Computed values

InGaZnO4 in a low-density amorphous state at 5.53 g/cm³, O atom (bonded to 2 In and 1 Ga; 2.81 Å from the defect) at an O vacancy (charge +2; the missing O was bonded to 3 In and 1 Ga; nearest metals Ga at 2.1 Å, In at 2.3 Å, In at 2.6 Å, In at 2.6 Å and Ga at 3.3 Å) by r2SCAN (remark: such values missed their lab check; a learned potential made the glass; includes a lasting rearrangement of the glass) → ¹⁷O quadrupolar coupling constant C_Q 6.33 MHz, electric field gradient asymmetry parameter 0.17